With PBEsol on r2SCAN+rVV10 geometries, we obtain for a slab of Pca2_1 Hf$_{0.5}$Zr$_{0.5}$O$_{2}$(111) in contact on both sides with the (111) surface of short-circuited iridium electrodes (6 cation planes thick, ordered alloy, fcc Ir strained to fit the film, abrupt single-domain model, polarization counted from cubic fluorite, with 1/2 O removed for each outermost cation at its top interface) (remark: not checked against measurements) a Φ$_{Bn}$(P↑) − Φ$_{Bn}$(P↓), averaged over both interfaces of -0.09 eV and an energy of the up-polarized state relative to the down-polarized state of 0.03 J m-2.
With PBEsol on r2SCAN+rVV10 geometries, we obtain for an MFM capacitor at V = 0 (film: Pca21 HfO$_{2}$ (111), both electrodes: Ru (0001)) (6 cation planes thick, hcp Ru strained to fit the film, abrupt single-domain model, polarization counted from cubic fluorite, with 1/2 H added for each outermost cation at its top interface) (remark: not checked against measurements) a Φ$_{Bn}$(P↑) − Φ$_{Bn}$(P↓), averaged over both interfaces of -0.10 eV and an energy of the up-polarized state relative to the down-polarized state of -0.16 J m-2.
Calculations on a shorted capacitor of tetragonal (P4mm) PbZr0.5Ti0.5O3 (001) between Al(001) electrodes (16 cation planes thick, ending in (Zr,Ti)O2 below and PbO above, ordered alloy, fcc Al strained to fit the film, abrupt single-domain model) with PBEsol on r2SCAN+rVV10 geometries (remark: not checked against measurements; an electrode reconstructed; carriers spilled into the film in r2SCAN+rVV10, so barriers and fields reflect a pinned band edge, not the interface) yield a Φ$_{Bn}$(P↑) − Φ$_{Bn}$(P↓), averaged over both interfaces of -0.50 eV.
Calculations on the short-circuited TiN(111)/wz-Al$_{0.67}$Sc$_{0.33}$N(0001)/TiN(111) heterostructure with each electrode terminated by its Ti plane (8 cation planes thick, ordered alloy with zigzag chains of the rarer cation, rock-salt TiN strained to fit the film, single domain, with Al in place of the metal of the electrode's first plane at its top interface) with TASK on r2SCAN+rVV10 geometries (remark: not checked against measurements; the electrode is strained by up to 5.6%; an interface reacted) yield a Φ$_{Bn}$(P↑) − Φ$_{Bn}$(P↓), averaged over both interfaces of 0.02 eV.
Calculations on a slab of Pca2_1 Hf$_{0.5}$Zr$_{0.5}$O$_{2}$(111) in contact on both sides with the (111) surface of short-circuited platinum electrodes (6 cation planes thick, ordered alloy, fcc Pt strained to fit the film, abrupt single-domain model, polarization counted from cubic fluorite, with Ta in place of all the outermost cations and 1/2 O added for each outermost cation at its top interface) with TASK on r2SCAN+rVV10 geometries (remark: not checked against measurements; an electrode reconstructed) yield a Φ$_{Bn}$(P↑) − Φ$_{Bn}$(P↓), averaged over both interfaces of 0.11 eV.
With TASK on r2SCAN+rVV10 geometries, we obtain for an orthorhombic (Pca2_1) Hf$_{0.5}$Zr$_{0.5}$O$_{2}$(001) ferroelectric capacitor with O-terminated IrO$_{2}$(100) electrodes at zero bias (8 cation planes thick, ordered alloy, rutile IrO2 strained to fit the film, abrupt single-domain model, polarization counted from cubic fluorite, with 1/2 N added for each outermost cation at its top interface) (remark: not checked against measurements; an electrode reconstructed) a Φ$_{Bn}$(P↑) − Φ$_{Bn}$(P↓), averaged over both interfaces of 0.92 eV.
With PBEsol on r2SCAN+rVV10 geometries, we obtain for a shorted capacitor of polar (Pca21) Hf0.5Zr0.5O2 (111) between Rh(111) electrodes (6 cation planes thick, ordered alloy, fcc Rh strained to fit the film, abrupt single-domain model, polarization counted from cubic fluorite, with 1/2 F added for each outermost cation at its top interface) (remark: not checked against measurements; rough, as the potential in the film isn't linear) a Φ$_{Bn}$(P↑) − Φ$_{Bn}$(P↓), averaged over both interfaces of 0.19 eV.
Calculations on the Ru(0001)/w-Al$_{0.67}$Sc$_{0.33}$N(0001)/Ru(0001) junction in short circuit (8 cation planes thick, ordered alloy with zigzag chains of the rarer cation, hcp Ru strained to fit the film, abrupt single-domain model, with 1/3 N removed for each outermost cation at its top interface) with TASK on r2SCAN+rVV10 geometries (remark: not checked against measurements) yield a Φ$_{Bn}$(P↑) − Φ$_{Bn}$(P↓), averaged over both interfaces of -0.45 eV.
Calculations on an orthorhombic (Pca2_1) Hf$_{0.5}$Zr$_{0.5}$O$_{2}$(001) ferroelectric capacitor with N-terminated TiN(111) electrodes at zero bias (8 cation planes thick, ordered alloy, rock-salt TiN strained to fit the film, abrupt single-domain model, polarization counted from cubic fluorite, with 1/2 O added and 1/2 H added for each outermost cation at its top interface) with r2SCAN+rVV10 (remark: not checked against measurements; an electrode reconstructed) yield a Φ$_{Bn}$(P↑) − Φ$_{Bn}$(P↓), averaged over both interfaces of -1.59 eV, an energy of the up-polarized state relative to the down-polarized state of 0.52 J m-2 and a V$_{TE}$ at which both polarities are equally favorable in energy (first-order estimate) of -0.42 V.
Calculations on a short-circuited capacitor of tetragonal P4mm PbZr$_{0.5}$Ti$_{0.5}$O$_{3}$(001) with Ni-terminated NiAl(001) electrodes (16 cation planes thick, ending in (Zr,Ti)O2 below and PbO above, ordered alloy, CsCl-type NiAl strained to fit the film, abrupt single-domain model) with PBEsol on r2SCAN+rVV10 geometries (remark: not checked against measurements; carriers spilled into the film in r2SCAN+rVV10, so barriers and fields reflect a pinned band edge, not the interface) yield a Φ$_{Bn}$(P↑) − Φ$_{Bn}$(P↓), averaged over both interfaces of 0.25 eV.